Computed values

As measured, unstrained RuGa2 (Fddd) has a band gap of 0.42 eV (thermal gap). Calculations on RuGa₂ (Fddd) (at the lattice parameters of FeGa₂) with hybrid DFT (HSE06) yield a calculated energy band gap of 0.80 eV. When unstrained WC (P-6m2) is measured, the band gap is 0 eV (a metal, no gap). With HSEsol, we obtain for hexagonal WC (P6̄m2) (biaxially strained by +1.5% in the (112̄0) plane, cell otherwise fixed) a calculated energy band gap of 0.00 eV.